## (0001)-oriented Pt2Si3 surface (P63/mmc, No. 194), film 18.2 angstroms in thickness
revPBE+SOC results
electronic density of states near the Fermi level (within about 0.2 eV): 0.334 states/eV per atom